When the etch step (*O)2SiF2 + Cl2(g) → (*O)SiClF2 + *OCl (Cl2 breaking the Si-O back bond; once the site has reacted with 1 HF) on amorphous SiO2 with 1.4 free OH per nm² (at the Si that starts bonded to F at 1.58, F at 1.58, O at 1.59 and O at 1.60 Å, whose 1.59 Å bond breaks, 1.45 nm² cell) is calculated with r²SCAN+rVV10 (remark: one patch of a glass that a learned potential made; one site of one small amorphous model; the surface is metastable, as it has a lower form), the product Si-Cl bond length (new bond) is 2.00 Å and the product O-Cl bond length (new bond) is 1.68 Å.
We ran r²SCAN+rVV10 on the etch step (*Si)2(*SiCl)SiCl → (*Si)2SiCl2 + *Si (Cl moving from its neighbour; once the site has reacted with 1 Cl2) on adsorbate-free Si(100)-p(2×2), buckled dimers (1.18 nm² cell) (remark: the product is barely a minimum) and found that its Si-Cl distance of the newly formed bond in the product is 2.13 Å.
We ran r²SCAN+rVV10 on the etch step (*N)2(*NH)SiH + HCl(g) → (*N)2(*NH)SiCl + H2(g) (HCl replacing H) on β-Si3N4(0001) with 6.0 NH2 and 6.0 NH per nm² (1.50 nm² cell) and found that its product Si-Cl bond length (new bond) is 2.10 Å.